Relaxed structures from a DFT study of O on Si's site at the I3 (T2) stacking fault on (0001) in Si (P63/mmc)

They can include metastable forms, forms that only their symmetry keeps from distorting, and reference structures, such as a clean host or a free molecule. Many lattices were held, and may come from another functional. Learned potentials proposed many of the starting structures, and made any amorphous part.

A periodic cell with the fault and a point defect at one site (1 O and 239 Si atoms), relaxed in r2SCAN:
240
Lattice="11.487 -6.632 0 0 13.264 0 0 0 31.6319" pbc="T T T"
Si 5.749 -3.32 0.022
Si 9.578 -3.319 0.026
Si 0.007 -0.004 0.025
Si 3.835 -0.004 0.023
Si 7.664 -0.002 0.022
Si 1.921 3.312 0.025
Si 5.75 3.313 0.023
Si 9.579 3.312 0.025
Si 0.006 6.629 0.025
Si 3.836 6.629 0.025
Si 7.664 6.628 0.024
Si 1.921 9.944 0.023
Si 11.483 -6.63 2.395
Si 5.737 -3.313 2.393
Si 9.566 -3.312 2.398
Si 3.825 0.002 2.393
Si 7.652 0.004 2.392
Si 11.482 0.004 2.396
Si 1.91 3.319 2.395
Si 5.74 3.318 2.394
Si 9.567 3.318 2.396
Si 3.825 6.636 2.396
Si 7.652 6.635 2.395
Si 1.911 9.95 2.394
Si 7.648 -4.417 3.196
Si 11.481 -4.418 3.196
Si 1.91 -1.103 3.194
Si 5.738 -1.102 3.195
Si 9.564 -1.099 3.196
Si 3.824 2.213 3.194
Si 7.651 2.213 3.199
Si 11.483 2.216 3.196
Si 1.909 5.531 3.195
Si 5.737 5.529 3.196
Si 9.566 5.53 3.195
Si 3.824 8.848 3.199
Si 11.471 -4.412 5.567
Si 1.901 -1.097 5.564
Si 5.725 -1.094 5.567
Si 9.549 -1.09 5.567
Si 3.815 2.219 5.564
Si 7.639 2.217 5.572
Si 11.472 2.222 5.567
Si 1.898 5.538 5.565
Si 5.726 5.534 5.567
Si 9.554 5.536 5.565
Si 3.814 8.856 5.572
Si 7.633 8.856 5.567
Si 5.722 -3.297 6.383
Si 9.549 -3.303 6.354
Si 3.812 0.01 6.369
Si 7.631 0.009 6.383
Si 11.467 0.011 6.364
Si 1.901 3.326 6.362
Si 5.724 3.325 6.373
Si 9.553 3.325 6.365
Si 3.811 6.644 6.365
Si 7.638 6.644 6.364
Si 11.471 6.638 6.362
Si 1.897 9.96 6.374
Si 9.531 -3.292 8.718
Si 3.801 0.016 8.739
Si 11.454 0.02 8.732
Si 1.892 3.33 8.73
Si 5.712 3.325 8.747
Si 9.546 3.333 8.734
Si 3.801 6.647 8.734
Si 7.624 6.65 8.732
Si 11.464 6.643 8.731
Si 1.891 9.971 8.747
Si 5.708 -3.284 8.76
Si 7.613 0.014 8.761
Si 7.624 -4.402 9.533
Si 11.446 -4.398 9.488
Si 9.538 -1.085 9.533
Si 7.634 2.23 9.545
Si 11.461 2.232 9.536
Si 1.882 5.543 9.524
Si 5.712 5.538 9.536
Si 9.542 5.547 9.524
Si 3.8 8.854 9.545
Si 1.895 -1.08 9.556
Si 5.691 -1.075 9.6
Si 3.797 2.215 9.555
Si 11.433 -4.39 11.84
Si 7.613 -4.392 11.903
Si 1.885 -1.067 11.936
Si 9.525 -1.081 11.903
Si 3.782 2.218 11.935
Si 7.627 2.235 11.917
Si 11.457 2.242 11.907
Si 5.701 5.537 11.907
Si 9.522 5.548 11.892
Si 1.871 5.561 11.892
Si 3.793 8.858 11.918
Si 5.65 -1.051 12.003
Si 11.433 -6.591 12.647
Si 1.852 3.343 12.646
Si 5.698 -3.29 12.717
Si 9.531 -3.292 12.687
Si 7.613 0.026 12.717
Si 11.444 0.028 12.691
Si 5.705 3.326 12.708
Si 9.545 3.349 12.705
Si 3.787 6.64 12.705
Si 7.612 6.655 12.691
Si 1.886 9.976 12.709
Si 3.719 0.064 12.894
Si 9.498 -3.273 15.039
Si 11.462 0.029 15.039
Si 0.026 0.314 14.968
Si 1.657 3.138 14.967
Si 7.62 6.639 15.039
Si 7.646 0.041 15.063
Si 5.707 3.31 15.058
Si 9.614 3.435 15.053
Si 3.747 6.537 15.053
Si 5.702 9.939 15.063
Si 1.901 9.984 15.058
O 1.162 1.541 15.226
Si 3.733 0.056 15.336
Si 9.511 -5.477 15.832
Si 7.609 -2.181 15.847
Si 11.414 -2.182 15.832
Si 9.58 1.18 15.839
Si 3.685 4.251 15.816
Si 7.634 4.434 15.839
Si 5.683 7.694 15.839
Si 1.891 7.752 15.839
Si 0.076 11.265 15.817
Si 5.735 1.12 15.897
Si 3.813 11.053 15.896
Si 2.138 0.977 18.019
Si 9.639 -5.542 18.195
Si 7.692 -2.229 18.216
Si 9.634 1.085 18.206
Si 0.047 4.373 18.194
Si 3.853 4.385 18.18
Si 7.694 4.399 18.209
Si 1.953 7.719 18.209
Si 5.793 7.695 18.206
Si 0.044 11.052 18.18
Si 5.821 1.088 18.254
Si 3.884 10.996 18.254
Si 0.132 0.007 18.9
Si 1.975 3.199 18.899
Si 9.612 -3.338 18.998
Si 3.931 -0.058 19.045
Si 7.73 -0.021 19.017
Si 5.775 3.305 19.008
Si 9.622 3.3 18.986
Si 0.056 6.59 18.996
Si 3.869 6.598 18.986
Si 7.724 6.606 18.997
Si 1.941 9.927 19.008
Si 5.799 9.897 19.016
Si 9.609 -3.337 21.349
Si 0.074 -0.002 21.286
Si 1.953 3.254 21.286
Si 9.617 3.299 21.339
Si 0.043 6.603 21.346
Si 3.866 6.602 21.339
Si 7.705 6.61 21.346
Si 3.886 -0.032 21.385
Si 7.709 -0.019 21.363
Si 5.779 3.302 21.355
Si 1.944 9.925 21.355
Si 5.786 9.914 21.363
Si 1.953 -1.125 22.141
Si 0.042 2.187 22.128
Si 3.866 2.188 22.14
Si 7.699 2.199 22.141
Si 1.956 5.475 22.109
Si 5.786 5.511 22.145
Si 9.639 5.518 22.109
Si 0.035 8.815 22.145
Si 3.861 8.814 22.141
Si 7.702 -4.448 22.152
Si 5.8 -1.137 22.159
Si 9.618 -1.129 22.152
Si 7.691 -4.44 24.52
Si 1.943 -1.121 24.513
Si 5.781 -1.126 24.526
Si 9.606 -1.124 24.52
Si 0.033 2.192 24.504
Si 3.857 2.195 24.513
Si 7.689 2.198 24.513
Si 1.947 5.497 24.492
Si 5.777 5.514 24.515
Si 9.615 5.515 24.492
Si 0.029 8.822 24.514
Si 3.857 8.823 24.513
Si 9.606 -3.335 25.314
Si 0.031 -0.014 25.313
Si 3.86 -0.017 25.312
Si 7.692 -0.013 25.318
Si 1.942 3.297 25.313
Si 5.772 3.302 25.311
Si 9.604 3.306 25.307
Si 0.037 6.61 25.309
Si 3.854 6.611 25.307
Si 7.696 6.612 25.309
Si 1.942 9.931 25.311
Si 5.772 9.926 25.318
Si 9.594 -3.328 27.685
Si 0.019 -0.01 27.684
Si 3.849 -0.011 27.682
Si 7.68 -0.01 27.687
Si 1.933 3.304 27.684
Si 5.763 3.305 27.682
Si 9.593 3.308 27.679
Si 0.024 6.619 27.681
Si 3.847 6.619 27.679
Si 7.681 6.618 27.681
Si 1.934 9.937 27.682
Si 5.763 9.935 27.686
Si 7.678 -4.434 28.484
Si 1.933 -1.115 28.483
Si 5.763 -1.116 28.483
Si 9.594 -1.116 28.484
Si 0.019 2.2 28.487
Si 3.848 2.2 28.484
Si 7.678 2.203 28.482
Si 1.934 5.515 28.486
Si 5.762 5.517 28.481
Si 9.593 5.516 28.486
Si 0.018 8.832 28.481
Si 3.846 8.83 28.483
Si 7.666 -4.426 30.855
Si 1.922 -1.109 30.854
Si 5.751 -1.109 30.854
Si 9.581 -1.109 30.855
Si 0.008 2.207 30.857
Si 3.837 2.207 30.854
Si 7.666 2.208 30.853
Si 1.923 5.523 30.857
Si 5.751 5.523 30.853
Si 9.581 5.522 30.857
Si 0.007 8.839 30.853
Si 3.836 8.838 30.854

A periodic cell with the fault and a point defect at one site (1 O and 239 Si atoms), relaxed in r2SCAN:
240
Lattice="11.487 -6.632 0 0 13.264 0 0 0 31.6319" pbc="T T T"
Si 5.743 -3.315 0.018
Si 9.572 -3.315 0.017
Si 0 0 0.017
Si 3.831 0.001 0.017
Si 7.658 0 0.018
Si 1.916 3.317 0.017
Si 5.744 3.317 0.018
Si 9.572 3.315 0.017
Si 0 6.632 0.018
Si 3.829 6.632 0.018
Si 7.657 6.633 0.017
Si 1.915 9.947 0.017
Si 5.743 -3.316 2.387
Si 9.572 -3.314 2.386
Si 0 0 2.386
Si 3.831 0 2.386
Si 7.658 0 2.387
Si 1.916 3.318 2.386
Si 5.744 3.316 2.387
Si 9.572 3.315 2.386
Si 0 6.632 2.387
Si 3.829 6.632 2.387
Si 7.657 6.632 2.386
Si 1.916 9.947 2.386
Si 7.658 -4.421 3.185
Si 1.917 -1.106 3.183
Si 5.745 -1.105 3.188
Si 9.573 -1.104 3.188
Si 0.001 2.213 3.182
Si 3.83 2.211 3.185
Si 7.658 2.21 3.188
Si 1.915 5.528 3.188
Si 5.743 5.527 3.188
Si 9.572 5.526 3.183
Si 0.001 8.842 3.185
Si 3.83 8.842 3.188
Si 7.656 -4.42 5.555
Si 1.917 -1.106 5.551
Si 5.746 -1.105 5.558
Si 9.572 -1.104 5.558
Si 0 2.213 5.55
Si 3.832 2.212 5.554
Si 7.657 2.209 5.558
Si 1.916 5.528 5.558
Si 5.742 5.527 5.558
Si 9.571 5.526 5.551
Si 0 8.84 5.554
Si 3.83 8.841 5.558
Si 0 0 6.34
Si 5.742 -3.315 6.361
Si 9.571 -3.316 6.351
Si 3.831 0.001 6.351
Si 7.658 0 6.363
Si 1.916 3.316 6.351
Si 5.745 3.317 6.361
Si 9.573 3.314 6.351
Si 0 6.631 6.361
Si 3.829 6.632 6.363
Si 7.657 6.633 6.351
Si 1.914 9.946 6.351
Si 5.743 -3.316 8.733
Si 9.572 -3.315 8.719
Si 0 -0.001 8.702
Si 3.83 0 8.719
Si 7.658 0 8.735
Si 1.915 3.316 8.719
Si 5.744 3.316 8.733
Si 9.572 3.314 8.719
Si 0 6.631 8.733
Si 3.829 6.632 8.735
Si 7.657 6.632 8.719
Si 1.915 9.946 8.719
Si 7.662 -4.423 9.523
Si 1.913 -1.104 9.502
Si 5.74 -1.104 9.532
Si 9.573 -1.11 9.532
Si 0 2.207 9.503
Si 3.826 2.209 9.522
Si 7.662 2.212 9.532
Si 1.915 5.522 9.532
Si 5.747 5.528 9.532
Si 9.575 5.528 9.502
Si 0 8.846 9.523
Si 3.826 8.844 9.532
Si 7.667 -4.427 11.895
Si 1.88 -1.086 11.868
Si 5.735 -1.101 11.908
Si 9.574 -1.115 11.908
Si 0.001 2.168 11.87
Si 3.821 2.206 11.895
Si 7.666 2.215 11.908
Si 1.914 5.517 11.907
Si 5.753 5.53 11.908
Si 9.608 5.546 11.868
Si 3.822 8.847 11.908
Si 0 8.852 11.895
Si 5.75 -3.32 12.683
Si 9.596 -3.339 12.681
Si 3.798 -0.01 12.681
Si 7.658 -0.001 12.695
Si 1.891 3.293 12.681
Si 5.738 3.312 12.683
Si 9.58 3.346 12.681
Si 0 6.638 12.683
Si 3.829 6.631 12.695
Si 7.689 6.622 12.681
Si 1.908 9.978 12.68
Si 0.001 13.262 12.714
Si 9.661 -3.426 15.034
Si 5.767 -3.329 15.031
Si 3.689 -0.021 15.034
Si 7.658 -0.001 15.045
Si 1.826 3.206 15.034
Si 5.721 3.303 15.031
Si 9.623 3.447 15.034
Si 3.829 6.632 15.045
Si 7.799 6.61 15.034
Si 0.001 6.658 15.031
Si 1.864 10.08 15.033
O -0.001 0.003 15.713
Si 7.717 -2.267 15.823
Si 3.846 -2.22 15.828
Si 5.665 1.082 15.823
Si 9.592 1.184 15.822
Si 0 4.441 15.829
Si 3.77 4.365 15.823
Si 7.641 4.412 15.829
Si 5.823 7.715 15.822
Si 1.895 7.817 15.823
Si 9.839 -5.681 15.857
Si 1.647 0.952 15.856
Si 0 11.362 15.854
Si 9.604 -5.544 18.216
Si 3.834 -2.213 18.2
Si 7.668 -2.22 18.194
Si 1.884 1.088 18.215
Si 5.731 1.102 18.193
Si 9.576 1.119 18.193
Si 0 4.427 18.2
Si 3.82 4.412 18.193
Si 7.653 4.419 18.2
Si 5.757 7.734 18.193
Si 1.911 7.751 18.193
Si 0 11.09 18.214
Si 5.75 -3.319 18.991
Si 9.58 -3.321 18.992
Si 3.821 -0.003 18.992
Si 7.659 0.001 18.974
Si 1.908 3.311 18.992
Si 5.738 3.313 18.991
Si 9.575 3.326 18.992
Si 0.001 6.64 18.991
Si 3.83 6.633 18.974
Si 7.667 6.629 18.992
Si 1.913 9.958 18.991
Si 0.001 0.001 19.085
Si 5.745 -3.316 21.342
Si 9.575 -3.32 21.346
Si 3.824 0 21.346
Si 7.658 0 21.331
Si 1.912 3.312 21.346
Si 5.742 3.315 21.342
Si 9.576 3.321 21.345
Si 0 6.634 21.342
Si 3.829 6.632 21.331
Si 7.663 6.632 21.346
Si 1.912 9.953 21.345
Si 0 0 21.414
Si 7.659 -4.421 22.141
Si 5.744 -1.103 22.133
Si 9.572 -1.105 22.133
Si 3.829 2.211 22.141
Si 7.66 2.21 22.133
Si 1.916 5.527 22.133
Si 5.744 5.529 22.133
Si 0 8.844 22.141
Si 3.828 8.842 22.133
Si 1.922 -1.109 22.163
Si 0 2.22 22.163
Si 9.566 5.523 22.163
Si 7.659 -4.421 24.512
Si 1.92 -1.108 24.528
Si 5.745 -1.104 24.507
Si 9.573 -1.104 24.507
Si 0.001 2.217 24.528
Si 3.829 2.211 24.513
Si 7.659 2.211 24.507
Si 1.916 5.528 24.507
Si 5.743 5.528 24.507
Si 9.569 5.525 24.528
Si 0.001 8.844 24.512
Si 3.83 8.842 24.507
Si 5.744 -3.315 25.308
Si 9.57 -3.312 25.316
Si 0.001 0 25.317
Si 3.834 0.001 25.316
Si 7.658 0.001 25.308
Si 1.918 3.32 25.316
Si 5.744 3.317 25.308
Si 9.571 3.312 25.316
Si 0.001 6.632 25.308
Si 3.829 6.632 25.307
Si 7.654 6.633 25.316
Si 1.917 9.944 25.316
Si 5.743 -3.315 27.678
Si 9.571 -3.314 27.683
Si 0.001 0 27.685
Si 3.831 0.001 27.684
Si 7.658 0 27.678
Si 1.917 3.318 27.683
Si 5.745 3.317 27.678
Si 9.573 3.314 27.683
Si 0.001 6.631 27.678
Si 3.829 6.632 27.678
Si 7.657 6.633 27.683
Si 1.915 9.946 27.684
Si 7.657 -4.42 28.481
Si 1.916 -1.106 28.481
Si 5.746 -1.105 28.48
Si 9.573 -1.104 28.48
Si 0.001 2.213 28.481
Si 3.832 2.212 28.481
Si 7.658 2.21 28.48
Si 1.916 5.529 28.48
Si 5.743 5.527 28.48
Si 9.572 5.527 28.481
Si 0.001 8.841 28.481
Si 3.831 8.842 28.48
Si 5.745 -1.105 30.849
Si 9.573 -1.104 30.849
Si 7.658 2.211 30.849
Si 1.915 5.528 30.849
Si 5.743 5.527 30.849
Si 3.83 8.843 30.849
Si 7.658 -4.42 30.85
Si 1.916 -1.105 30.85
Si 0.001 2.212 30.85
Si 3.831 2.212 30.85
Si 9.572 5.527 30.85
Si 0.001 8.842 30.85

A periodic cell with the fault and a point defect at one site (1 O and 239 Si atoms), relaxed in r2SCAN:
240
Lattice="11.487 -6.632 0 0 13.264 0 0 0 31.6319" pbc="T T T"
Si 5.746 -3.315 0.032
Si 9.575 -3.315 0.028
Si 0.002 0 0.028
Si 3.832 0.001 0.027
Si 7.66 0 0.03
Si 1.918 3.317 0.027
Si 5.745 3.316 0.031
Si 9.575 3.316 0.029
Si 0.002 6.632 0.031
Si 3.831 6.633 0.03
Si 7.66 6.633 0.029
Si 1.917 9.948 0.028
Si 9.569 -3.319 2.4
Si 3.824 -0.002 2.4
Si 7.653 -0.004 2.403
Si 11.483 -0.003 2.405
Si 1.911 3.312 2.4
Si 5.737 3.312 2.404
Si 9.569 3.313 2.401
Si 3.823 6.63 2.403
Si 7.654 6.631 2.401
Si 11.483 6.63 2.4
Si 1.91 9.946 2.4
Si 5.739 9.946 2.405
Si 11.482 -4.424 3.201
Si 5.735 -1.107 3.206
Si 9.568 -1.111 3.206
Si 3.821 2.206 3.209
Si 7.654 2.208 3.201
Si 11.484 2.209 3.206
Si 1.909 5.52 3.206
Si 5.739 5.525 3.201
Si 9.568 5.524 3.201
Si 3.822 8.841 3.206
Si 7.655 8.841 3.206
Si 1.91 12.156 3.201
Si 11.477 -4.429 5.573
Si 5.726 -1.109 5.579
Si 9.563 -1.117 5.579
Si 3.811 2.201 5.585
Si 7.647 2.203 5.571
Si 11.48 2.209 5.58
Si 1.901 5.514 5.579
Si 5.731 5.522 5.571
Si 9.562 5.521 5.573
Si 3.814 8.841 5.579
Si 7.653 8.839 5.58
Si 1.902 12.155 5.573
Si 9.571 -3.328 6.392
Si 3.808 -0.01 6.394
Si 7.645 -0.009 6.371
Si 11.476 -0.005 6.373
Si 1.895 3.304 6.394
Si 5.73 3.309 6.369
Si 9.559 3.311 6.373
Si 3.814 6.626 6.371
Si 7.646 6.625 6.374
Si 11.476 6.626 6.376
Si 5.733 9.942 6.373
Si 1.902 9.954 6.392
Si 7.639 -0.013 8.739
Si 11.473 -0.01 8.742
Si 5.726 3.307 8.736
Si 9.556 3.307 8.744
Si 3.806 6.624 8.739
Si 7.641 6.624 8.744
Si 11.467 6.622 8.747
Si 5.727 9.943 8.742
Si 9.575 -3.338 8.771
Si 3.792 -0.013 8.774
Si 1.884 3.292 8.774
Si 1.896 9.963 8.771
Si 5.721 -1.111 9.547
Si 9.558 -1.116 9.539
Si 3.815 2.204 9.548
Si 7.639 2.198 9.533
Si 11.472 2.201 9.538
Si 1.897 5.512 9.547
Si 5.722 5.519 9.532
Si 9.559 5.52 9.543
Si 3.812 8.837 9.539
Si 7.641 8.836 9.538
Si 11.471 -4.469 9.62
Si 1.864 12.171 9.62
Si 5.715 -1.114 11.916
Si 9.561 -1.108 11.906
Si 3.809 2.201 11.915
Si 7.628 2.188 11.899
Si 11.472 2.209 11.906
Si 1.892 5.508 11.917
Si 5.708 5.514 11.899
Si 9.531 5.504 11.914
Si 3.82 8.836 11.906
Si 7.647 8.833 11.906
Si 11.469 -4.496 12.033
Si 1.839 12.182 12.033
Si 9.562 -3.318 12.698
Si 3.808 0.001 12.734
Si 7.641 -0.016 12.704
Si 11.474 0 12.698
Si 1.904 3.3 12.735
Si 5.724 3.306 12.7
Si 9.538 3.293 12.683
Si 3.805 6.628 12.704
Si 7.619 6.616 12.683
Si 1.906 9.942 12.698
Si 5.736 9.939 12.698
Si 11.355 6.558 12.95
O 10.92 6.308 14.755
Si 9.662 -3.416 15.033
Si 5.765 -3.299 15.043
Si 5.736 3.312 15.047
Si 9.576 3.351 15.024
Si 0.025 6.643 15.043
Si 7.689 6.619 15.024
Si 1.872 10.077 15.033
Si 3.827 0.039 15.079
Si 7.71 -0.017 15.052
Si 1.947 3.295 15.079
Si 3.84 6.686 15.052
Si 11.41 4.682 15.675
Si 9.758 7.541 15.674
Si 7.726 -2.262 15.834
Si 3.848 -2.178 15.831
Si 5.776 1.094 15.844
Si 9.616 1.133 15.836
Si 0.037 4.423 15.83
Si 7.647 4.416 15.821
Si 3.835 4.455 15.844
Si 1.903 7.823 15.834
Si 5.788 7.762 15.836
Si 1.905 1.1 15.866
Si 9.669 -5.562 18.088
Si 0.018 11.154 18.088
Si 3.86 -2.193 18.199
Si 7.696 -2.206 18.198
Si 1.967 1.135 18.201
Si 5.774 1.115 18.209
Si 9.61 1.135 18.202
Si 0.031 4.44 18.198
Si 3.853 4.443 18.209
Si 7.671 4.429 18.189
Si 1.938 7.768 18.198
Si 5.788 7.755 18.202
Si 9.614 -3.341 18.941
Si 9.619 3.366 18.949
Si 7.724 6.647 18.949
Si 1.914 9.996 18.942
Si 5.776 -3.299 18.994
Si 0.063 0.036 19.023
Si 3.861 0.012 19.005
Si 7.697 0.014 18.99
Si 1.941 3.338 19.005
Si 5.764 3.328 18.999
Si 0.031 6.651 18.994
Si 3.861 6.659 18.99
Si 5.769 -3.301 21.344
Si 9.602 -3.327 21.311
Si 7.689 0.011 21.341
Si 5.768 3.329 21.347
Si 9.609 3.343 21.315
Si 0.027 6.645 21.344
Si 7.701 6.648 21.315
Si 3.855 6.652 21.341
Si 1.92 9.977 21.311
Si 0.026 0.014 21.368
Si 3.857 0.011 21.354
Si 1.939 3.333 21.354
Si 7.685 -4.413 22.13
Si 1.941 -1.093 22.148
Si 5.773 -1.091 22.144
Si 9.601 -1.11 22.12
Si 0.025 2.226 22.148
Si 3.854 2.224 22.146
Si 7.695 2.228 22.123
Si 1.942 5.544 22.144
Si 5.778 5.548 22.123
Si 9.598 5.54 22.145
Si 0.022 8.86 22.13
Si 3.84 8.868 22.12
Si 7.678 -4.415 24.506
Si 1.934 -1.098 24.518
Si 5.765 -1.096 24.514
Si 9.593 -1.104 24.499
Si 0.018 2.222 24.518
Si 3.848 2.22 24.516
Si 7.682 2.221 24.501
Si 1.935 5.538 24.515
Si 5.766 5.54 24.501
Si 9.59 5.535 24.516
Si 0.018 8.854 24.506
Si 3.842 8.857 24.499
Si 5.761 -3.31 25.306
Si 9.588 -3.308 25.315
Si 0.018 0.009 25.315
Si 3.849 0.008 25.316
Si 7.681 0.009 25.306
Si 1.933 3.327 25.316
Si 5.765 3.327 25.306
Si 9.591 3.324 25.314
Si 0.015 6.641 25.306
Si 3.85 6.645 25.306
Si 7.676 6.641 25.314
Si 1.93 9.955 25.315
Si 5.754 -3.312 27.68
Si 9.582 -3.311 27.686
Si 0.011 0.005 27.686
Si 3.841 0.005 27.686
Si 7.671 0.006 27.68
Si 1.926 3.322 27.687
Si 5.757 3.322 27.68
Si 9.584 3.32 27.685
Si 0.01 6.637 27.68
Si 3.842 6.638 27.68
Si 7.669 6.637 27.685
Si 1.925 9.951 27.686
Si 7.667 -4.416 28.487
Si 1.925 -1.101 28.487
Si 5.756 -1.102 28.484
Si 9.583 -1.1 28.486
Si 0.01 2.216 28.487
Si 3.841 2.216 28.485
Si 7.668 2.215 28.486
Si 1.925 5.534 28.484
Si 5.754 5.531 28.486
Si 9.582 5.531 28.487
Si 0.01 8.846 28.487
Si 3.84 8.847 28.486
Si 7.66 -4.42 30.859
Si 1.918 -1.104 30.859
Si 5.748 -1.105 30.858
Si 9.576 -1.104 30.859
Si 0.003 2.212 30.859
Si 3.833 2.212 30.857
Si 7.661 2.211 30.859
Si 1.918 5.529 30.858
Si 5.746 5.527 30.86
Si 9.575 5.527 30.859
Si 0.003 8.843 30.859
Si 3.833 8.844 30.859
